PET-OMat-S (machine-learned potential) predicts that orthorhombic Sc2Se3 (scandium(III) selenide) [No. 71] has a ΔE relative to R-3 of 9.33 meV per atom.